Simulation summary

formula, space group, system, theory, remark, result
(100) orthorhombic Ag₂GeSTe₂ surface, Cmc2₁, 6.5 Å film, LDA, -, EA 4.57 eV
monoclinic Pt₄S₃Se₃Te₂, Cm, "isolated sheet, 1 layer", rVV10, -, E_f -0.28 eV atom⁻¹
SrPtIn, P213, "(001) surface, 7.0 Å film", PBEsol, -, density of electronic states g(E) within roughly 0.2 eV on either side of the Fermi level 0.440 states/eV per atom
hexagonal YbCu₂, P6₃/mmc, "substitutional Pd impurity at the Cu site (site 1 of 2), 1 in 24", SG4, -, ΔE_sub -1.20 eV
MgLaPt, P4/nmm, "(100) surface, 6.3 Å film", PBEsol, -, E_vac − EF 3.32 eV
BiTaO4, P-1, "Fe substituting for Ta (site 1 of 2), 1 in 4", HSE06, -, a-axis length 5.516 Å; cell length b 7.586 Å; length of lattice vector c 7.738 Å; mean dopant–neighbour distance over the 6 closest atoms 1.863 Å; per-atom volume change ΔV/V0 -3.874 %
tetragonal W₂IrRhNi₈, P-4m2, -, r²SCAN, -, mean atomic volume 11.6 Å³/atom
tetragonal AgCu₈, I4/mmm, "substitutional In impurity at the Ag site, 1 in 5", r2SCAN+SOC, doubtful: it includes the strain energy of another functional's geometry, ΔE_sub -0.16 eV
rhombohedral Ir₃S₈, R-3, "substitutional Cl impurity at the S site (4-fold site), 1 in 24", vdW-DF2, -, density of electronic states g(E) within roughly 0.4 eV on either side of the Fermi level 0.235 states/eV per atom
monoclinic HfZr₃S₆Se₂, P2/m, "substitutional Lu impurity at the Zr site (site 3 of 3), 1 in 6", r2SCAN+D3(BJ)-ATM, -, ΔE_sub 0.34 eV
BaSrCa2Cu, P2/m, "La substituting for Ba, 1 in 6", HSE06, -, ΔE_sub 0.65 eV
monoclinic HfTaV₂S₈, P2/m, "isolated sheet, 1 layer", rev-vdW-DF2, -, cleavage energy Ecl 0.40 J m⁻²